DFT results

formula	space group	case	theory	remark	result
beta-Ga2O3	C2/m	F migration by the vacancy mechanism, path: the lowest for long-range travel along one line, on O's site, paired with a vacancy of O, charge +3	DFT (PBEsol)	the pair may not be bound; a rival form or path lies close; not checked against measurements	migration volume ΔVm = ∂Em/∂P -3.4 Å^3; ∂Em/∂ε_biax in the (001) plane, tensile strain positive 77 meV/%; dE_m/dε (uniaxial stress ∥ [100], tensile ε > 0) 108 meV/%
4H-SiC	P63mc	P migration by the vacancy mechanism, path: the lowest for long-range travel within one plane, on Si's site, paired with a vacancy of Si, charge +1	DFT (PBEsol)	a change of spin could lower the barrier; a rival form or path lies close; not checked against measurements	migration volume ΔVm = ∂Em/∂P 10.1 Å^3; ∂Em/∂ε_biax in the (001) plane, tensile strain positive -84 meV/%; lower limit over orientations of the slope of hopping barrier versus tensile strain, uniaxial loading along [100] -93 meV/%; highest change in migration barrier per unit tensile strain over all orientations, uniaxial stress along [100] 87 meV/%